CdZn4Te5 (space group I-4); HSE06; calculated band gap: 2.06 eV
Mn3Al10 (space group P63/mmc); r²SCAN; ΔE$_f$: -0.21 eV atom⁻¹
tin germanide SnGe$_7$ (space group P$\bar{4}$3m), (311)-oriented surface; r²SCAN; surface energy per unit area: 0.99 J/m²
Ge5C2F2 (space group P-1); r2SCAN+rVV10; ΔE$_f$: -0.67 eV atom⁻¹
mercury gallium sulfide HgGa$_2$S$_2$ (space group Pbca); r2SCAN+rVV10; atomic volume: 23.8 Å3/atom
barium manganese iron fluoride BaMn$_3$FeF$_{11}$ (space group R3c); HSE06; atomic volume: 14.7 Å3/atom
intermetallic Mn$_6$CoOs$_2$ (space group C2/m); r²SCAN (remark: the magnetic order is undecided); net magnetic moment μ: 0.00 μB per atom
BaCuGaP2 (space group I-4m2); r²SCAN; density: 5.40 g/cc; E$_{compound}$ − E$_{competing}$ phases: 36 meV per atom; crystal binding energy relative to isolated atoms: 3.82 eV atom⁻¹; density of states at the Fermi level: 0.06 per eV per atom
niobium carbide Nb$_3$C (space group C2/m); r²SCAN; atomic volume: 15.3 Å3/atom
chromium telluride CrTe (space group P6$_3$/mmc), (11$\bar{2}$8)-oriented surface; r²SCAN; work function: 4.29 eV
SrCuFeO3 (space group P4/nmm); r2SCAN+U; net magnetic moment μ: 0.00 μB per atom
intermetallic LiCuBe$_4$ (space group F$\bar{4}$3m); HSE06; calculated band gap: 0.00 eV
protactinium gallium arsenide Pa$_2$GaAs (space group Cmcm); HSE06; calculated band gap: 0.00 eV
CaCu₃HfO₁₂Tc₃ (space group R3̄); HSE06; ΔE$_f$: -1.79 eV atom⁻¹
Zn$_3$(PO$_4$)$_2$ (space group P2$_1$/c); r²SCAN; density: 4.41 g/cc; E$_{compound}$ − E$_{competing}$ phases: 18 meV per atom; crystal binding energy relative to isolated atoms: 4.72 eV atom⁻¹ [measured: Zn3(PO4)2 (monoclinic): density 4 g/cm³ (288 K)]
Mg$_2$GaPN$_4$ (space group Pc); r2SCAN+rVV10; atomic volume: 10.9 Å3/atom